Simulation summary

Task: estimate the r²SCAN result for Ga3Fe in P4_2/mnm, tetragonal.
Answer: polaronic hole mass 1.7 m_e